- rhombohedral Sr2CuSi (R3m, #160), keeping the Sr2CuGa lattice: r²SCAN (remark: doubtful: two programs disagree under PBEsol) net moment 0.11 μB per atom
- Mn2PtGe (P4/mmm), -1.2% uniaxial strain along [100]: HSE12 net moment 2.15 μB per atom
- CaRuO4 (I41/a), +1% biaxial strain in the (001) plane: r²SCAN+rVV10 net moment 0.00 μB per atom
- CoPt (P4/nmm): r²SCAN net moment 1.13 μB per atom [lab value: CoPt (L1_0, P4/mmm): saturation moment per atom 0.95 μB (sample only partially ordered, neutron diffraction)]